Calculated properties

## RhNi₃ in #221
DFT-PBEsol results
average volume per atom: 11.3 A^3/atom

## NiNb₂ in #140
HSE12 results
mean density of states in a window of roughly ±0.2 eV centred on EF: 0.773 states/eV per atom
VRH shear modulus G: 57.00 GPa
Hill Young's modulus EH: 157.1 GPa
elastic constant C11: 293.3 GPa
elastic constant C12: 212.2 GPa
elastic constant C13: 138.8 GPa

## Pd₃PtSr₂ in #166, (101̄0) plane strained biaxially by -0.8%
PET-MAD-S 1.6 (machine-learned potential) results
lowest zone-centre optic mode frequency (negative when imaginary): 79.25 1/cm

## Sn₃PbS₄ in #65
LAK results
average volume per atom: 26.8 A^3/atom

## Ca2AgAl7 in P4mm
DFT-PBEsol results
remark: without LO-TO splitting
highest optical phonon frequency at Γ: 406 1/cm

## Hf3S2SeTe3 in R3
rVV10 results
mean density of states in a window of roughly ±0.2 eV centred on EF: 0.183 states/eV per atom
VRH shear modulus G: 20.07 GPa
Hill Young's modulus EH: 49.83 GPa
elastic constant C11: 93.06 GPa
elastic constant C12: 19.46 GPa
elastic constant C13: 12.19 GPa

## Ga₈PdNi₃ in #221
PBEsol+DMFT results
max. long-lived d moment (PM state): 0.041 μ_B
maximum instantaneous local moment of a d shell: 0.971 μ_B
quasiparticle mass enhancement: 1.080

## InAlPAs in Pmm2, -3.6% biaxial strain in the (010) plane
r2SCANh results
calculated minimum direct energy gap: 1.687 eV

## Zn₄MgS₂Se₃ in #160
r2SCAN+rVV10 results
average volume per atom: 21.8 A^3/atom

## Al₂PSb in #26, -1.2% [001] uniaxial strain
DFT-r2SCAN results
longest P–X distance (X = first-shell neighbor): 2.419 Å
average Poisson strain: 0.234 %

## MnW₂Se₄Te₂ in #156
DFT (LDA) results
remark: not the ground state
total magnetic moment per atom: 0.11 μ_B/atom

## GaBAs2 in P3m1, +1.2% biaxial strain in the (0001) plane
TM results
remark: doubtful: the cell isn't fully relaxed
calculated E_gap: 0.19 eV

## NbReS3Se in P3m1
r2SCAN+D3(BJ)+SOC results
mean density of states in a window of roughly ±0.2 eV centred on EF: 0.689 states/eV per atom

## MoGe in Pm-3m
DFT (LDA) results
formation energy: 0.04 eV atom⁻¹

## B2 IrAl in Pm-3m, -2.25% uniaxial strain along [001]
DFT (LDA) results
lowest zone-centre optic mode frequency (negative when imaginary): 298.3 1/cm

## TiLi₂O₃ in #65
WC results
remark: without LO-TO splitting
highest optical phonon frequency at Γ: 651 1/cm